{"formula": "TlInSe2", "sg": "I4/mcm", "case": "(101) surface, 7.6 Å film", "xc": "LDA", "surface energy [J/m2]": 0.58}
{"formula": "HfN2Ti", "sg": "Pmmn", "xc": "GGA-PBEsol", "lattice constant a [Å]": 3.095, "lattice constant b [Å]": 4.375, "lattice constant c [Å]": 6.163, "density [g/cm³]": 10.12, "mean distance to the nearest neighbour [Å]": 2.150, "shortest distance between two atoms [Å]": 2.116}
{"formula": "MoReS2Se2", "sg": "Cm", "xc": "PBE+D3(BJ)", "formation energy [eV/atom]": -0.55}
{"formula": "CdMnTe3Zn", "sg": "Imm2", "case": "(010) surface plane, t_film = 4.4 Å", "xc": "LDA", "electron affinity [eV]": 4.34}